Calculated properties

wurtzite ZnO with Ga on 12.5% of the cation sites and compensating vacancies on 6.25% of the cation sites, stress-free, one quasi-random Zn39Ga6O48 cell by r2SCAN → a lattice parameter 3.239 angstrom, lattice parameter c 5.178 angstrom